DFT results

DFT-r2SCAN predicts that SrCaMgAs2 [Cmc21] has a theoretical density of 3.761 g/cm^3, a mean nearest-neighbour (NN) spacing of 2.811 Å, a unit cell dimension a of 4.385 Å, a b of 17.03 Å, a c-axis length of 7.140 Å and an As–neighbour distance averaged over the 6 closest atoms of 2.950 Å.
DFT-PBEsol predicts that Ag1 Ga1 Zr2 [No. 123] has an enthalpy of formation of -0.4 eV per atom.